Compound, Symmetry, Method, Result, expt.
Cu4GaSn, "Cmcm, no. 63", DFT-r2SCAN, 5s orbital population per Sn atom (occupied states) 1.6; normalized first moment of the occupied Sn 5s projected density of states about E_F -7.44 eV; 5p orbital population per Sn atom (occupied states) 2.9; normalized first moment of the occupied Sn 5p projected density of states about E_F -3.65 eV, -
Ag3Zn2Ga4, "P3m1, no. 156", DFT-r2SCAN, ρλ along the worst axis 14.6 ×10⁻¹⁶ Ω m², -
CsNaHgTe2, "I-4m2, no. 119", r2SCAN+rVV10, hole eff. mass (ab plane) 2.0 m0; hole mass parallel to the c-axis 0.18 m0, -
NaSnS2, "R-3m, no. 166", DFT-r2SCAN, elastic constant C11 84.5 GPa; elastic constant C12 34.3 GPa; elastic constant C13 27.5 GPa; elastic constant C33 73.5 GPa; elastic constant C44 30.3 GPa; elastic constant C14 8.7 GPa, -
Ca3Ag7Al2, R-3m, DFT-r2SCAN, atomic volume 20.8 Å³/atom, -
SrAu2ZnGa2, "P-3m1, no. 164", DFT-r2SCAN, density of electronic states at ε_F 0.31 per eV per atom, -
eta-Fe2C, -, r2SCAN + SOC, magnetocrystalline anisotropy constant 1.45 MJ/m³; magnetocrystalline anisotropy (MCA) 0.13 meV per magnetic atom; anisotropy field 2.3 T; hardness parameter κ 0.86; theoretical (BH)_max 494 kJ/m³; total spin magnetisation (μ₀M_spin) 1.58 T, Fe2C (ε): saturation moment per atom 1.15 μB
RbO3, P21/c, DFT-r2SCAN, elastic constant C46 0.0 GPa, -
Pt2SnSb, "Pmma, no. 51", DFT-r2SCAN, average QTAIM atomic volume of Pt 21.6 Å3; average QTAIM atomic volume of Sn 18.6 Å3; average QTAIM atomic volume of Sb 20.4 Å3, -
Pm2Cl3, C2/m, r2SCAN+rVV10, valence-band separation E_v1 − E_v2 0.29 eV, -
KAg2SbSe4, "I-42m, no. 121", r2SCAN + SOC, VB spin splitting 0.00 meV; valence-band spin-splitting strength α_v 0.09 eV Å; spin splitting of the conduction band 0.00 meV; conduction-band spin-splitting coefficient α 0.05 eV Å, -
LuMn4Al8, I4/mmm, DFT-r2SCAN, V_zz at the Lu nucleus 4.17 ×10²¹ V/m²; η of the EFG at Lu 0.00; unsigned quadrupole coupling constant (QCC) of Lu 352 MHz; highest ν_NQR(Lu) 75.4 MHz; V_zz at the Mn nucleus -3.18 ×10²¹ V/m²; η of the EFG at Mn 0.29, -
Ag2ZnSn, "P4/mmm, no. 123", DFT-r2SCAN, 4d orbital population per Ag atom (occupied states) 9.9; normalized first moment of the occupied Ag 4d projected density of states about E_F -5.11 eV; 3d orbital population per Zn atom (occupied states) 10; normalized first moment of the occupied Zn 3d projected density of states about E_F -7.75 eV; 5s orbital population per Sn atom (occupied states) 1.6; normalized first moment of the occupied Sn 5s projected density of states about E_F -7.08 eV, -
Ag2BeSnS4, "I-42m, no. 121", DFT-r2SCAN, electron effective mass in the ab plane 0.18 m0; electron effective mass along the c axis 0.39 m0, -
C24H32Br6N4Pb, "P-1, no. 2", r2SCAN+rVV10, energy above the convex hull 131 meV atom⁻¹; atomisation energy per atom 4.55 eV atom⁻¹; density ρ 2.45 g/cm3; E_form (SOC) -0.204 eV atom⁻¹, -
Li2CaUCl8, "P-1, no. 2", r2SCAN+U, volume magnetization μ_0M 0.070 T, -
C32H28Cl4CuN6O2, "P-1, no. 2", r2SCAN+rVV10, Cu local moment 0.60 Bohr magnetons, -
RbLi6TaO6, "R-3m, no. 166", DFT-r2SCAN, average QTAIM atomic volume of Rb 21.3 Å3; average QTAIM atomic volume of Li 2.9 Å3; average QTAIM atomic volume of Ta 9.1 Å3; average QTAIM atomic volume of O 15.7 Å3, -
C20H22CuO4, P-1, DFT-HSE06, calculated E_g 2.97 eV, -
CoTaS4, Pmn21, r2SCAN+rVV10, "m*_h,a 1.2 m0; b-axis hole effective mass 1.3 m0; hole mass parallel to the c-axis 2.3 m0", -
SrAuIn5, P4/mmm, DFT-r2SCAN, bulk modulus 49 GPa, -
Cs4SrCa3Br12, "Im-3m, no. 229", r2SCAN+rVV10, effective mass of electrons 0.36 m0, -
LaAu2GaAl, "I-4m2, no. 119", DFT-r2SCAN, Drude plasma frequency 5.17 eV; root-mean-square Fermi velocity 6.96 ×10⁵ m/s; product of resistivity and mean free path 13.7 ×10⁻¹⁶ Ω m²; minimum unscreened plasma frequency 4.07 eV; highest plasma frequency ω_p in any direction 5.64 eV; ρ × λ (best axis) 11.6 ×10⁻¹⁶ Ω m², -
shandite-type Co3InSnS2, -, r2SCAN shifted to the HSE06 gap, n_o(589 nm) 3.29; index of refraction along c at a wavelength of 589 nm 3.50, -
NiSbAs, "P2/m, no. 10", DFT-r2SCAN, 3d orbital population per Ni atom (occupied states) 8.8; normalized first moment of the occupied Ni 3d projected density of states about E_F -2.64 eV; 5s orbital population per Sb atom (occupied states) 1.7; normalized first moment of the occupied Sb 5s projected density of states about E_F -9.65 eV; 5p orbital population per Sb atom (occupied states) 3.3; normalized first moment of the occupied Sb 5p projected density of states about E_F -3.60 eV, -
K3NaTl4Br8, R-3m, r2SCAN+rVV10, valence-band separation E_v1 − E_v2 0.12 eV, -
K2CeYO4, "P2/m, no. 10", DFT-HSE06, calculated E_g (direct) 2.73 eV, -
NaCoS2, P-3m1, DFT-r2SCAN, energy above the convex hull 0.0 meV atom⁻¹; atomisation energy per atom 3.77 eV atom⁻¹; density ρ 3.76 g/cm3, -
AlS, C2/m, r2SCAN+rVV10, effective mass of electrons 1.10 m0, -
Ca3Ir3Zn, "Cmcm, no. 63", DFT-r2SCAN, "abs. cross section per particle volume (small sphere in water, 400–700 nm) 17 μm²/μm³; abs. cross section per particle volume (small sphere in water, 700–1350 nm) 6.4 μm²/μm³", -
MgMnSnF6, "P312, no. 149", r2SCAN+U, B/G 3.20; speed of sound (longitudinal) 4.98 km/s; shear wave velocity 2.34 km/s; Debye velocity 2.64 km/s; T_Debye 323 K; minimum lattice contribution to the thermal conductivity 0.91 W m⁻¹ K⁻¹, -
Bi3SiS6, "Cmc2_1, no. 36", r2SCAN+rVV10, Bi 6s contribution to N(E_F) in states per eV per Bi atom 0.006; Bi 6p contribution to N(E_F) in states per eV per Bi atom 1.01; Si 3p contribution to N(E_F) in states per eV per Si atom 0.10; S 3p contribution to N(E_F) in states per eV per S atom 0.14, -